Crystal & Symmetry & Case & Functional & Result & expt. \\
\hline
In3GaAl2N6 & Cm & -1% biaxial strain in the (100) plane & DFT (PBE) & lattice parameter a 12.47 angstrom; b lattice parameter 3.314 angstrom; lattice parameter c 7.948 angstrom; ρ 5.776 g/cm³; average distance from each atom to its closest neighbor 1.991 angstrom; distance from aluminum to the closest atom in its first coordination shell 1.883 angstrom & - \\
Ba1 Bi2 Co2 O1 & P4/mmm & - & MACE-MPA-0 (machine-learned potential) & bulk modulus K 52 GPa & - \\
TaW3GeSi7 & Cm & +1.5% uniaxial strain along [010] & PET-OMAD-S (machine-learned potential) & average volume per atom 14 Å³ per atom & - \\
TiSiO$_{4}$ (titanium orthosilicate) & Cmmm & lattice parameters set to HfSiO$_{4}$ values & PBE0 & theoretical band gap 3.2 eV & - \\
Ni1 O3 P1 & C2/m & - & rev-vdW-DF2 & theoretical minimum vertical band gap 0.955 eV & - \\
Ge1 Hf1 O8 Si2 & I$\bar{4}$m2 & (001) in-plane biaxial strain of +1.6% & DFT (PBE) & out-of-plane strain ε$_{⊥}$ for the (001) orientation -1.097 % & - \\
InP (indium phosphide) & - & - & PBE0@PBE & theoretical minimum vertical band gap 1.899 eV & band gap = 1.35 eV (cubic (-43m)) \\
Al1 Nb1 & P4/mmm & - & DFT-LDA & density of states N(E) averaged over approximately E$_{F}$ ± 0.2 eV 0.543 states/eV per atom; mean Fermi speed 5.149 10⁵ m/s & - \\
Co4 Fe7 Ni3 & P4/mmm & ε_[001] = +2%, uniaxial & DFT (PBE) & lattice parameter a 2.670 angstrom; lattice parameter c 22.60 angstrom; ρ 8.273 g/cm³; average distance from each atom to its closest neighbor 2.476 angstrom; distance from cobalt to the closest atom in its first coordination shell 2.439 angstrom; d$_{max}$ from Co to its first coordination shell 3.139 angstrom & - \\
SnCuO2 & P4mm & - & r²SCAN+rVV10 & density of states N(E) averaged over approximately E$_{F}$ ± 0.2 eV 0.330 states/eV per atom; mean Fermi speed 4.027 10⁵ m/s & - \\
Ga1 Se1 Te1 Tl1 & Fmmm & - & DFT (PBE) & d$_{max}$ from Tl to its first coordination shell 3.588 angstrom & - \\
Mo2 N6 Nb3 Zr1 & P3m1 & - & r2SCAN meta-GGA & theoretical band gap 0.0 eV & - \\
C1 Ge1 O1 Pb1 & P3m1 & - & DFT-LDA & average volume per atom 15 Å³ per atom & - \\
S2 Se2 Ti1 Zr1 & - & two-dimensional (2D) nanosheet, +2% uniaxial strain along the shortest lattice vector, other dimensions fixed & PET-OMat-S (machine-learned potential) & energy relative to the unstrained structure 2.991 meV per atom; uniaxial stress (tension positive) 1.253 N/m & - \\
C1 Cr1 Te1 & Pmn2$_{1}$ & (010) in-plane biaxial strain of +1% & MACE-MPA-0 (machine-learned potential) & energy relative to the unstrained structure 1.082 meV per atom; average in-plane stress (tensile positive) 1.100 GPa & - \\
Cu1 N4 Sc2 Si1 & P$\bar{6}$m2 & - & PET-OMAD-S (machine-learned potential) & formation energy -0.8 eV/atom & - \\